Simulation summary

| Compound | Case | Theory | Shortest adsorbate-surface Ru-Ru bond length [angstrom] | d(N_ads–Ru_surf), shortest [angstrom] | d(C_ads–Ru_surf), shortest [angstrom] | Longest intra-adsorbate Ru-N bond length [angstrom] | Longest intra-adsorbate C-N bond length [angstrom] | Intra-adsorbate C–C bond length [angstrom] |
|---|---|---|---|---|---|---|---|---|
| Ru(Me-amd)2(CO) adsorbed on Ru(0001) | Me-amd: N,N'-dimethylacetamidinate | rev-vdW-DF2 | 2.70 | 2.10 | 2.21 | 2.16 | 1.47 | 1.51 |